{"compound": "aluminum sulfide (Al2S3)", "space_group": "P31c", "system": "(10-12) slab", "method": "r2SCAN+rVV10", "remark": "perhaps lowered by a distortion", "surface energy [J m⁻²]": 0.75}
{"compound": "neodymium tantalum oxide (NdTaO4)", "space_group": "P2_1/c", "system": "(10-2) slab", "method": "r²SCAN", "surface energy [J m⁻²]": 1.12}
{"compound": "Ni5Zn8 intermetallic", "space_group": "I-43m", "system": "(321) slab, spin-unpolarized", "method": "r²SCAN", "surface energy [J m⁻²]": 1.63}
{"compound": "K2MoO4", "space_group": "C2/m", "system": "(11-1) surface", "method": "r2SCAN+rVV10", "surface energy [J m⁻²]": 0.37}
{"compound": "KIn4", "space_group": "I4/mmm", "system": "(112) surface", "method": "r²SCAN", "surface energy [J m⁻²]": 0.46}
{"compound": "Sn2Ta2O7", "space_group": "C2/c", "system": "(31-1) surface", "method": "r2SCAN+rVV10", "surface energy [J m⁻²]": 0.87}
{"compound": "GaS2", "space_group": "P-1", "system": "(010) surface", "method": "r2SCAN+rVV10", "surface energy [J m⁻²]": 0.15}
{"compound": "(0001) Al8Si3C9 surface", "space_group": "R-3", "method": "r²SCAN", "surface energy [J m⁻²]": 0.88}